| crystal | space group | functional | remark | HfZrO4–HfTiO4 mixing energy (I41/a endmembers as reference) [meV/atom] |
|---|---|---|---|---|
| Hf2ZrTiO8 | I-4, No. 82 | PET-OMat-S (machine-learned potential) | doubtful: the cell and its end members may not have kept one structure | 1.198 |